Computed values

Compound & Case & Method & Remark & Transition level above valence band of monoclinic ZrO2 (+2/+1) [eV] \\
\hline
O vacancy near the interface of monoclinic ZrO$_2$ with its (001) face on amorphous SiO$_2$ & distance to interface 2 = 6.2 Å, in a-SiO$_2$, Si coordination number 2 & HISS & one site in one model; a metastable level in HSE06; includes a wider rearrangement of the stack; not converged with the cell's size; the same calculation in HSE06 missed its lab check & 3.89 \\